rev-vdW-DF2//r2SCAN+rVV10 predicts that the reaction [C4H8O3P]H* + RuO4 → [C4H8O3P]ORuO2(OH)* at a full inhibitor layer of butylphosphonic acid (bound by BuPO3H2 → PC4H10O3* + ½ H2; 5.7 per nm²) on pristine Ru(0001) (1.57 nm² cell) (remark: not checked against measurements; the reference layer relaxed to a lower form) has a transition-state energy (relative to the separated reactants) of 0.41 eV and a reaction energy (from the separated reactants to the adsorbed products) of -1.28 eV.
ωB97M-V//r2SCAN+rVV10 gives the reaction O-H* + Zr(NMe2)4 → O-Zr(NMe2)3* + HNMe2 (Zr(NMe2)4 = tetrakis(dimethylamido)zirconium) at a full inhibitor layer of (dimethylamino)trimethylsilane (bound by SiMe3(NMe2) + H* → SiC3H9* + C2H7N; 2.8 per nm²) on a-SiO₂ with a surface OH coverage of 4.1 per nm² (1.45 nm² cell) (remark: not checked against measurements; one patch of a glass that a learned potential made; the slab has a lower form) a transition-state energy (relative to the separated reactants) of 0.63 eV, an activation barrier (from the adsorbed state) of 1.51 eV, a reaction energy (from the separated reactants to the adsorbed products) of -0.46 eV and a reaction energy (from the separated reactants to the separated products) of -0.08 eV.
ωB97M-V//r2SCAN+rVV10 gives the reaction N-H* + HfCl4 → N-HfCl3* + HCl at a full inhibitor layer of CF3COOH (bound by CF3COOH + NH2* → C2O2F3* + NH3; 3.4 per nm²), less one molecule per cell, on amorphous Si3N4 with 4.3 NH2 and 4.3 NH per nm² (1.16 nm² cell) (remark: not checked against measurements; its edge-sharing tetrahedra may be unusually reactive; one patch of a glass that a learned potential made; the slab has a lower form) a transition-state energy (relative to the separated reactants) of -0.16 eV, an activation barrier (from the adsorbed state) of 1.01 eV, a shift of the transition-state energy by the inhibitor (inhibited less uninhibited surface, each at its best site) of 1.16 eV, a reaction energy (from the separated reactants to the adsorbed products) of -0.52 eV and a reaction energy (from the separated reactants to the separated products) of -0.13 eV.
RPBE//r2SCAN+rVV10 gives the reaction O-H* + HfI4 → O-HfI3* + HI (first ligand exchange) on hydroxylated HfO₂ (monoclinic) (1̄11), 2.3 terminal + 2.3 bridging OH/nm^2 (1.31 nm² cell) (remark: r2SCAN+rVV10 missed its lab check on barriers; a higher saddle may lie on the way; a lower path may exist) a transition-state energy (relative to the separated reactants) of 0.40 eV and a reverse barrier (from the adsorbed products) of 0.52 eV.
rev-vdW-DF2//r2SCAN+rVV10 gives the reaction MoOF4 → MoF4* + O* at a full inhibitor layer of acetic acid (bound by AcOH → C2H3O2* + ½ H2; 7.4 per nm²), less one molecule per cell, on pristine W(110) (1.48 nm² cell) (remark: not checked against measurements; the inhibitors move aside, over an unknown barrier) a transition-state energy (relative to the separated reactants) of -0.98 eV, an activation barrier (from the adsorbed state) of 0.02 eV, a shift of the transition-state energy by the inhibitor (inhibited less uninhibited surface, each at its best site) of 2.61 eV and a reaction energy (from the separated reactants to the adsorbed products) of -1.37 eV.
r2SCAN+rVV10 predicts that the reaction O-H* + MoCl5 → O-MoCl4* + HCl at a full inhibitor layer of pivalic acid (bound by tBuCOOH + OH* → C5H9O2* + H2O; 3.6 per nm²), less one molecule per cell, on a-Al₂O₃ with a surface OH coverage of 7.2 per nm² (1.11 nm² cell) (remark: not checked against measurements; from a constrained structure, not a true saddle; one patch of a glass that a learned potential made; the slab has a lower form; the true top may be higher) has a transition-state energy (relative to the separated reactants) of 0.26 eV, an activation barrier (from the adsorbed state) of 1.04 eV and a shift of the transition-state energy by the inhibitor (inhibited less uninhibited surface, each at its best site) of 1.57 eV.